According to PBEsol, Rb₃TiF₆ [I4/mmm] has a D_calc of 3.478 g/cm³, a mean NN distance of 2.185 Å, a unit-cell edge length a of 6.514 Å, a lattice parameter c of 9.413 Å and an average of the 6 shortest interatomic distances from the Ti site of 1.977 Å. According to r2SCAN, Sr2SnTiO6 [Pmm2] has a D_calc of 5.692 g/cm³, a mean NN distance of 2.107 Å, a unit-cell edge length a of 3.997 Å, a unit-cell parameter b of 7.957 Å, a lattice parameter c of 4.017 Å and an average of the 6 shortest interatomic distances from the Sn site of 2.021 Å. At the r2SCAN level, LaPbAlTiO6 [P4/nmm] shows a D_calc of 7.421 g/cm³, a mean NN distance of 2.067 Å, a unit-cell edge length a of 5.477 Å and a lattice parameter c of 7.714 Å. At the PBEsol level, InGaSc₂N₄ [P3m1] shows a D_calc of 4.984 g/cm³, a mean NN distance of 2.043 Å, a unit-cell edge length a of 3.438 Å, a lattice parameter c of 10.75 Å and an average of the 4 shortest interatomic distances from the Sc site of 2.077 Å. At the LDA level, AlN [P6₃/mmc] shows a D_calc of 4.108 g/cm³, a mean NN distance of 2.024 Å, a unit-cell edge length a of 2.817 Å, a lattice parameter c of 4.822 Å and a smallest separation between any aluminum atom and another atom of 2.024 Å. In experiments on AlN (point group 6mm, P63mc), the density is 3.26 g/cm³. At the LDA level, Hf2ZrTiS8 [P-42m] shows a D_calc of 5.503 g/cm³, a mean NN distance of 2.431 Å, a unit-cell edge length a of 6.081 Å, a lattice parameter c of 6.141 Å and an average first-shell bond length around the S site of 2.473 Å. At the PBEsol level, BaIn₄ [I4/mmm] shows a D_calc of 6.769 g/cm³, a mean NN distance of 3.047 Å, a unit-cell edge length a of 4.954 Å, a lattice parameter c of 11.93 Å and an average first-shell bond length around the In site of 2.925 Å. According to PBE, KScSn₂O₆ [P4/mmm] has a D_calc of 5.237 g/cm³, a mean NN distance of 2.176 Å, a unit-cell edge length a of 4.033 Å, a lattice parameter c of 8.136 Å and an average of the 6 shortest interatomic distances from the Sn site of 2.046 Å. According to PBE, Si3Sb4 [P63/m] has a D_calc of 4.115 g/cm³, a mean NN distance of 2.651 Å, a unit-cell edge length a of 11.04 Å, a lattice parameter c of 4.369 Å and an average of the 3 shortest interatomic distances from the Sb site of 2.667 Å. At the PBE level, Sn₃Si [P6₃mc] shows a D_calc of 4.961 g/cm³, a mean NN distance of 2.688 Å, a unit-cell edge length a of 4.485 Å, a lattice parameter c of 14.76 Å and an average of the 4 shortest interatomic distances from the Sn site of 2.780 Å. According to PBEsol, CoSbS [P213] (-2.4% biaxial strain in the (001) plane) has a D_calc of 7.705 g/cm³, a mean NN distance of 2.307 Å, a minimum first-shell distance around S of 2.233 Å, a first-shell S bond distance (max.) of 2.506 Å and an ε⊥ (normal to the (001) plane) of 1.044 %. Experimentally, CoSbS (ullmannite type, P213) has a density of 7.08 g/cm³ (298 K, high-pressure modification, X-ray density). According to PBE, beta-NiZn [Pm-3m] (-2.4% [001] uniaxial strain) has a D_calc of 8.562 g/cm³, a mean NN distance of 2.501 Å, a minimum first-shell distance around Ni of 2.501 Å and a first-shell Ni bond distance (max.) of 2.501 Å. At the PBE level, ω-Nb [P6/mmm] shows a D_calc of 8.345 g/cm³, a mean NN distance of 2.681 Å, a unit-cell edge length a of 4.888 Å, a lattice parameter c of 2.681 Å and an average first-shell bond length around the Nb site of 3.000 Å. Experiment gives Nb (bc cubic, Im-3m) a density of 8.57 g/cm³ (293 K). According to PBE, AsP4TaO10 [Pc] has a D_calc of 3.716 g/cm³, a mean NN distance of 1.659 Å, a unit-cell edge length a of 7.922 Å, a unit-cell parameter b of 9.948 Å, a lattice parameter c of 6.624 Å and a cell angle beta (conventional cell) of 112.5 deg. According to PBE, spinel Co₂SiO₄ (+1% [001] uniaxial strain) has a D_calc of 5.120 g/cm³, a mean NN distance of 1.787 Å, a minimum first-shell distance around Co of 2.095 Å, a first-shell Co bond distance (max.) of 2.121 Å and an avg. transverse strain εT of -0.311 %. Experimentally, unstrained Co2SiO4 (spinel, Fd-3m) has a density of 5.17 g/cm³. According to PBEsol, BaSr₂Sb₂ [Cmc2₁] has a D_calc of 4.752 g/cm³, a mean NN distance of 3.303 Å, a unit-cell edge length a of 5.192 Å, a unit-cell parameter b of 19.92 Å, a lattice parameter c of 7.517 Å and an average first-shell bond length around the Sr site of 3.561 Å. According to PBEsol, Ag₃Cu₂NiPb₂ [Amm2] has a D_calc of 11.21 g/cm³, a mean NN distance of 2.685 Å, a unit-cell edge length a of 4.388 Å, a unit-cell parameter b of 5.753 Å, a lattice parameter c of 10.84 Å and an average of the 12 shortest interatomic distances from the Pb site of 2.965 Å. At the PBE level, SnTiO4 [I41md] shows a D_calc of 5.466 g/cm³, a mean NN distance of 1.984 Å, a unit-cell edge length a of 6.703 Å, a lattice parameter c of 6.235 Å and an average of the 6 shortest interatomic distances from the Sn site of 2.083 Å. According to rev-vdW-DF2, Sn₂Ga₂O₅ [P-3m1] has a D_calc of 6.577 g/cm³, a mean NN distance of 2.185 Å, a unit-cell edge length a of 3.132 Å, a lattice parameter c of 13.58 Å and an average of the 6 shortest interatomic distances from the Sn site of 2.489 Å. At the PBE+D3(BJ) level, Hg2PCl [R3m] shows a D_calc of 6.823 g/cm³, a mean NN distance of 2.554 Å, a unit-cell edge length a of 4.315 Å, a lattice parameter c of 21.17 Å and an average of the 4 shortest interatomic distances from the Cl site of 2.888 Å. According to PBE, Ga3Sb2As [Imm2] has a D_calc of 5.243 g/cm³, a mean NN distance of 2.563 Å, a unit-cell edge length a of 4.292 Å, a unit-cell parameter b of 12.86 Å, a lattice parameter c of 6.055 Å and an average of the 4 shortest interatomic distances from the Sb site of 2.679 Å. According to PBE, KBe₂BO₃H₂ [R32] has a D_calc of 1.843 g/cm³, a mean NN distance of 1.569 Å, a unit-cell edge length a of 4.465 Å, a lattice parameter c of 18.46 Å and an average first-shell bond length around the H site of 1.455 Å. At the PBEsol level, spinel CdAl₂O₄ [Fd-3m] shows a D_calc of 5.175 g/cm³, a mean NN distance of 1.968 Å, a unit-cell edge length a of 8.394 Å and a smallest separation between any cadmium atom and another atom of 2.111 Å. At the PBE level, Nb₃AsP₂ [Cm] (ordered Cm structure with 50% unlike-atom pairs) shows a D_calc of 6.956 g/cm³, a mean NN distance of 2.555 Å, a unit-cell edge length a of 12.03 Å, a unit-cell parameter b of 3.383 Å, a lattice parameter c of 10.16 Å and a cell angle beta (conventional cell) of 106.3 deg.